{"compound": "AlAg2", "space_group": "C2/c", "method": "HSE", "remark": "doubtful: it includes the strain energy of another functional's geometry", "formation enthalpy [eV/atom]": -0.1}
{"compound": "CuAsSe2", "space_group": "Pna21", "method": "HSE", "formation enthalpy [eV/atom]": -0.1, "experiment": "CuAsSe2 (phase not stated): formation enthalpy -73.8 kJ/mol (298 K, EMF)"}
{"compound": "GaAl3P3Bi", "space_group": "R3m", "method": "HSE", "Hill-averaged shear modulus GH [GPa]": 43.62, "Hill-averaged Young's modulus [GPa]": 109.6, "elastic stiffness c11 [GPa]": 139.8, "elastic stiffness c12 [GPa]": 45.60, "elastic stiffness c13 [GPa]": 38.82, "elastic stiffness c33 [GPa]": 148.1}
{"compound": "FeRu2V5(100)", "space_group": "I4/mmm", "system": "6.2 Å slab", "method": "HSE", "remark": "doubtful: it includes the strain energy of another functional's geometry", "surface formation energy [J m-2]": 3.2}
{"compound": "Cd2MgS2Se", "space_group": "Imm2", "system": "As replacing Se (As_Se), 1 of 5 replaced", "method": "HSE", "theoretical largest energy gap near the Fermi level [eV]": 1.125, "theoretical electronic gap between occupied and empty levels [eV]": 1.125, "net magnetic moment of the simulation cell (spin only) [μB]": 1, "highest spin moment of any atom [μB]": 0.385}
{"compound": "TaZrTiSe6", "space_group": "R3", "method": "DFT-LDA", "remark": "doubtful: it includes the strain energy of another functional's geometry", "formation enthalpy [eV/atom]": -1.1}
{"compound": "NiCs2P2S6", "space_group": "P21/c", "system": "neutral P-on-Ni antisite (P_Ni), 44-atom supercell, referenced to the pure elements", "method": "GGA-PBEsol", "defect formation energy [eV]": 1.0}
{"compound": "PdNb3", "space_group": "Pm-3n", "system": "neutral Pd vacancy defect (Vac_Pd), 32-atom supercell", "method": "HISS", "density of states within about 0.4 eV of the Fermi energy [states/eV per atom]": 0.759}
{"compound": "K4ZnBi2", "space_group": "C2221", "system": "Te substituting for Bi, 1 in 8", "method": "HSE", "remark": "doubtful: it includes the strain energy of another functional's geometry", "substitution energy [eV]": -0.7}
{"compound": "Bi2BaO4", "space_group": "R-3m", "system": "isolated sheet, 2 ML", "method": "PBEsol+D3(BJ)", "E_vac − E_VBM [eV]": 4.6}
{"compound": "Nb2Hf2S7Te", "space_group": "Cm", "method": "r²SCAN+D3(BJ)", "density of states within about 0.4 eV of the Fermi energy [states/eV per atom]": 0.449}
{"compound": "CoIrRu2", "space_group": "P-6m2", "method": "SevenNet-l3i5 (machine-learned potential)", "formation enthalpy [eV/atom]": 0.1}
{"compound": "Zn4AgAu2", "space_group": "C2/m", "method": "GGA-PBEsol", "volume [Å³ per atom]": 16}
{"compound": "PtCaGeSi2(100)", "space_group": "I4mm", "system": "10.7 Å slab", "method": "r²SCAN", "density of states within about 0.2 eV of the Fermi energy [states/eV per atom]": 0.322}
{"compound": "SrTeO4", "space_group": "I41/a", "system": "neutral Sr vacancy defect (Vac_Sr), 24-atom supercell, referenced to the pure elements", "method": "MACE-MPA-0 (machine-learned potential)", "defect formation energy [eV]": 10.0}
{"compound": "Cu3Ni2Y2", "space_group": "C2/m", "method": "BEEF-vdW", "remark": "doubtful: it includes the strain energy of another functional's geometry", "formation enthalpy [eV/atom]": -0.3}
{"compound": "Ta2PtS6", "space_group": "C2/m", "method": "r²SCAN+D3(BJ)", "mean layer spacing [Å]": 5.845}
{"compound": "Ir4Fe3Cr(100)", "space_group": "I4/mmm", "system": "7.5 Å slab", "method": "GGA-PBEsol", "remark": "doubtful", "vacuum work function [eV]": 5.1}
{"compound": "ZnPt2IrSc4", "space_group": "R-3m", "system": "neutral Sc vacancy defect (Vac_Sc) (8-fold site), 32-atom supercell, referenced to the pure elements", "method": "SevenNet-0 (machine-learned potential)", "defect formation energy [eV]": 1.6}
{"compound": "CoSrGe2(11-20)", "space_group": "R-3m", "system": "8.0 Å slab", "method": "r²SCAN", "remark": "doubtful", "highest spin moment of any atom [μB]": 1.627}
{"compound": "PdNiF6", "space_group": "R-3", "method": "PBEsol+U", "highest spin moment of any atom [μB]": 1.774}
{"compound": "BaAu2SnSb", "space_group": "I-4m2", "method": "GGA-PBEsol", "K0 [GPa]": 69}
{"compound": "HfZrO4", "space_group": "I41md", "system": "neutral Cu interstitial, 24-atom cell, from the pure elements", "method": "MS-PBEl", "remark": "doubtful: it includes the strain energy of another functional's geometry", "defect formation energy [eV]": 5.8}
{"compound": "Rh3Ni", "space_group": "Pmmm", "method": "DFT-LDA", "density of states within about 0.4 eV of the Fermi energy [states/eV per atom]": 1.603}
{"compound": "BiScZrLa2Sb", "space_group": "Imm2", "method": "HSE", "density of states within about 0.4 eV of the Fermi energy [states/eV per atom]": 0.988, "La2Sc2BiSb–La2Zr2BiSb mixing energy (I4mm endmembers as reference) [meV/atom]": 27.56}
{"compound": "Y8P4Te3Se", "space_group": "Imm2", "method": "r²SCAN", "formation enthalpy [eV/atom]": -1.9}
{"compound": "Y3PBi2", "space_group": "P-3m1", "method": "GGA-PBEsol", "formation enthalpy [eV/atom]": -1.2}
{"compound": "Cr3Ir", "space_group": "Pm-3n", "method": "HSE", "density of states within about 0.4 eV of the Fermi energy [states/eV per atom]": 0.875}
{"compound": "Ga3Ba2Si", "space_group": "Fmmm", "system": "Al replacing Si (Al_Si), 1 of 4 replaced", "method": "r²SCAN", "density of states within about 0.4 eV of the Fermi energy [states/eV per atom]": 0.461}
{"compound": "B2 GaCo", "space_group": "Pm-3m", "method": "PBEsol+DMFT", "maximum dynamically screened moment of a d shell in the paramagnetic state [μB]": 0.205, "largest instantaneous d-electron local moment [μB]": 1.371}
{"compound": "cation-ordered rock-salt NbLi3O4", "system": "Ni replacing Li (Ni_Li), 1 of 12 replaced", "method": "GW (G₀W₀@r²SCAN)", "theoretical electronic gap between occupied and empty levels [eV]": 1.414}
{"compound": "Sr3Ag8In3", "space_group": "C2/m", "system": "neutral In vacancy (next to 6 Ag and 2 In), 28-atom cell", "method": "r²SCAN+SOC", "density of states within about 0.4 eV of the Fermi energy [states/eV per atom]": 0.417}